DFT-LDA predicts that ZnIn4P4Se [R3m] (+1.6% biaxial strain in the (0001) plane) has a harmonic average of the effective mass of holes over crystal directions of 0.109 m₀.

DFT (PBEsol) predicts that NbTaZnBa3O9 [P3m1] has a formation enthalpy of -2.91 eV atom⁻¹.

hybrid DFT (HSE06) predicts that IrSbTe [P213] (ε_biax = +1% in the (111) plane) has an a of 6.431 angstrom, a crystal density of 11.03 g/cc, an average nearest-neighbor distance of 2.655 angstrom, a minimum first-shell coordination distance d_min of Ir of 2.643 angstrom, a maximum first-shell bond length around iridium of 2.689 angstrom and a lattice strain Δd/d0 of the (111) planes of -0.692 %. Measurements on unstrained IrSbTe (pyrite type, P213) find a = 6.397 Å (298 K, ordered) and a density of 11.2 g/cm³ (298 K, ordered, X-ray density).

HLE16 gives Ga6S2OSe6 [Imm2] (on the lattice of Al6S2OSe6) a conduction-band effective mass of 0.35 m₀.